Calculated properties

crystal & case & method & remark & QCC C_Q for In-115 [MHz] \\
\hline
amorphous indium-zinc oxide (5:1 In:Zn) & In atom (bonded to 6 O; 3.35 Å from the defect) at an O vacancy with one H 4.1 Å away (charge +1; as H on metal; the missing O was bonded to 4 In; the metals nearest to the vacant site are In at 2.2 Å, In at 2.3 Å, In at 2.5 Å, In at 2.7 Å and Zn at 2.9 Å) & HSE06 on r2SCAN geometries & such values missed their lab check, which had only other elements; a learned potential made the glass & 185 \\
amorphous indium-zinc oxide (2:1 In:Zn) & In atom (bonded to 4 O at 2.06 to 2.15 Å), undefected host, quenched structure no. 4 & r2SCAN with semicore states & such values missed their lab check, which had only other elements; a learned potential made the glass & 210 \\
amorphous In-Ga-Zn oxide (In:Ga:Zn = 3:1:1) & In atom (bonded to 5 O; 2.55 Å from the defect) at interstitial H (charge -1; as H on metal; nearest metals Zn at 1.6 Å, In at 2.3 Å, In at 2.6 Å, Zn at 3.7 Å and Ga at 3.7 Å) & LAK on r2SCAN geometries & such values missed their lab check, which had only other elements; a learned potential made the glass; usually not the lowest form at this charge; includes a lasting rearrangement of the glass & -272 \\